[DFT (LDA)] Mg2NiSi(11-20) surface (P6_3/mmc, No. 194), 10.2 Å thick film (remark: doubtful): electronic density of states near the Fermi level (within about 0.2 eV) = 0.289 states/eV per atom
[DFT-HSE06] Ca2MgIn6 (P-3m1), (10-10) surface, 11.1 Å film: computed energy band gap = 0.00 eV
[HSE12s] RbHS(010) surface (P2_1/m, No. 11), 5.0 Å thick film: ionization energy = 5.49 eV
[N12] BaP10 (Cmc2_1, No. 36), Na_Ba center, substituted fraction x = 1/6: computed maximum bandgap in the neighbourhood of the Fermi energy = 1.405 eV, computed ε(lowest unoccupied) − ε(highest occupied) = 0.000 eV
[Stillinger-Weber (force field)] Cd3ZnSTe2Se (Pm): polycrystalline transverse sound velocity = 2.080 km s⁻¹, Debye temperature from elastic constants = 226.7 K
[DFT-PBEsol] Rh3Co7(110) surface (Amm2, No. 38), 7.8 Å thick film: computed energy band gap = 0.00 eV
[DFT (LDA)] ordered Ta0.75Nb0.25S2 (Immm, No. 71): electronic density of states near the Fermi level (within about 0.4 eV) = 0.525 states/eV per atom
[DFT-r2SCAN] Ta5Mo3 (P4/mmm), neutral Mo vacancy (site 1 of 2), 32-atom cell, Mo-rich: ΔEf = 3.07 eV
[EV93] anticotunnite Li2O(001) surface, 11.7 Å thick film: computed lowest direct bandgap = 2.272 eV
[HISS] Sc4CNS2 (P2/m, No. 10): electronic density of states near the Fermi level (within about 0.4 eV) = 0.206 states/eV per atom
[DFT-PBEsol] Ir2CuZn (P4mm, No. 99): computed energy band gap = 0.00 eV
[PET-MAD-S 1.6 (machine-learned potential)] YRuP (P-62m, No. 189), neutral V_Ru center, 27-site supercell, all Δμ = 0 relative to the elemental phases: ΔEf = 1.04 eV
[DFT-r2SCAN] RhPt2Al3(110) surface (P4/mmm, No. 123), 4.1 Å thick film: electronic density of states near the Fermi level (within about 0.2 eV) = 0.550 states/eV per atom
[DFT-PBEsol] Cu3V2O8, thin film exposing the (001) face, approx. thickness 12 Å, S instead of the outermost O: average nearest-neighbor distance = 1.840 Å, out-of-plane distance between the outermost atoms = 11.80 Å, substituent–host nearest-neighbor distance in the film = 2.185 Å
[DFT-HSE06] Ta3Pd(100) surface (Cmmm, No. 65), 10.3 Å thick film: computed energy band gap = 0.00 eV
[DD-r²SCANH] Tl3TeO3F3 (R3), Zn substituting for Tl (next to 3 F and 3 O), 1 in 9 (remark: doubtful): computed maximum bandgap in the neighbourhood of the Fermi energy = 2.164 eV
[DFT (LDA)] Ca3ZnAl3Sn2 (P-62m), (10-10) surface, 18.8 Å film (remark: doubtful: it includes the strain energy of another functional's geometry): surface energy σ = 0.94 J/m^2
[DFT-HSE06] Mg3Y3Au2Ga (P-62m), (10-10) surface, 19.7 Å film: computed energy band gap = 0.00 eV
[DFT (LDA)] Al3B2As5(11-20) surface (R3m, No. 160), 7.5 Å thick film: electron affinity χ = 4.61 eV
[PET-OMat-S (machine-learned potential)] TaMoFe4 (P-3m1, No. 164): lowest optical phonon frequency at Γ (imaginary shown as negative) = 82.77 cm^-1
[EAM (force field)] FeCoNi2 (Pm, No. 6) (remark: doubtful: it relaxed to a cell whose proportions differ from the given one's by over 8%): Debye temperature from elastic constants = 404.9 K
[DFT-HSE06] BaSn2O3(001) surface (Imma, No. 74), 15.4 Å thick film: electron affinity χ = 3.02 eV
[MACE-MPA-0 (machine-learned potential)] PdFe4Ni2 (P-1): isotropic shear modulus μ (Hill approximation) = 52.09 GPa, Hill Young's modulus EH = 140.3 GPa, largest normal-mode wavenumber at the simulation cell's Brillouin-zone center = 219.7 cm^-1, Poisson's ratio (Voigt–Reuss–Hill average) = 0.347, longitudinal wave speed cL in a polycrystal = 5.074 km s⁻¹, polycrystalline transverse sound velocity = 2.456 km s⁻¹
[r²SCAN+rVV10] Mg2NiBr6 (C2/m, No. 12), two-dimensional crystal, thickness of 2 layers: total magnetic moment per atom = 0.22 μB per atom
[DFT-r2SCAN] SrAg2GaSn (Imm2): volume per atom = 23.5 Å³ per atom
[PBEsol+D3] rock-salt BaPo: bulk modulus B0 = 33 GPa
[DFT-r2SCAN] CrRuIr6 (P4/mmm): electronic density of states near the Fermi level (within about 0.4 eV) = 0.867 states/eV per atom, spin polarization near the Fermi level = 8.00 %, largest atomic spin magnetic moment = 2.546 μB
[DFT-r2SCAN] LiBa2RuO6(110) surface (Fm-3m, No. 225), 8.5 Å thick film: electronic density of states near the Fermi level (within about 0.2 eV) = 0.340 states/eV per atom, spin polarization near the Fermi level = 98.98 %, largest atomic spin magnetic moment = 1.005 μB
[MEAM (force field)] Mn3Fe3Ni4(110) surface (P4/mmm, No. 123), 3.5 Å thick film: surface energy σ = 1.91 J/m^2
[DFT-HSE06] YNi2Cu4, (101) film, about 8 Å thick (on the ordered crystal's own axes), with Au for the outermost Cu (remark: doubtful): work function φ = 4.79 eV
[SevenNet-0 (machine-learned potential)] Sc4TiO4Se4 (C2/m, No. 12): heat of formation = -2.51 eV/atom
[OFR2] MgSc2Zr (P4/mmm, No. 123): electronic density of states near the Fermi level (within about 0.4 eV) = 1.078 states/eV per atom